According to PBE, orthorhombic bismuth sulfide (remark: from a calculation that gave no moduli) has a single-crystal elastic constant C11 of 18.0 GPa, a single-crystal elastic constant C12 of 11.5 GPa, a single-crystal elastic constant C13 of 11.1 GPa, a single-crystal elastic constant C33 of 53.3 GPa, a single-crystal elastic constant C44 of 24.6 GPa and a single-crystal elastic constant C66 of -2.5 GPa.